First-principles data

According to PET-OMat-S (machine-learned potential), yttrium sesquicarbide (Y2C3) in I-43d, cubic has a heat of formation of -0.34 eV atom⁻¹.